Computed values

Formula; Symmetry; Case; Method; Remark; Lowest optical phonon at the zone centre (negative if imaginary) [cm⁻¹]
dhcp aluminium; -; -; EAM (force field); -; 77.26
SrPbTi2O6; P4/mmm; +1.5% biaxial strain in the (001) plane; GGA-PBEsol; -; -186.9
Hg4SSeTe2; P2/m; -; MACE-MPA-0 (machine-learned potential); -; -99.60
Cu3Au-type Pt3Zn; -; -; GGA-PBE; -; 105.6
Zr3NbO8; Amm2; -; SevenNet-l3i5 (machine-learned potential); -; 72.51
GeSi5; P2/m; at 1 GPa; Tersoff (force field); -; 118.4
BiAl3O6; Cm; -; SevenNet-l3i5 (machine-learned potential); -; 70.76
barium ferroniobate (Ba2FeNbO6); P4/mmm; -; MACE-MPA-0 (machine-learned potential); not the ground state; -113.0
KPbIClBr; Pmmm; -; DFT-LDA; -; -73.26
ordered HgS0.5Se0.5; P-4m2; +1% biaxial strain in the (001) plane, other dimensions held; MACE-MPA-0 (machine-learned potential); -; 18.76
trigonal Te; P3121; +1.2% uniaxial strain along [1-100]; DFT-LDA; -; 78.93
Ba2ZrSnO6; P4/mmm; -; SevenNet-0 (machine-learned potential); -; 76.24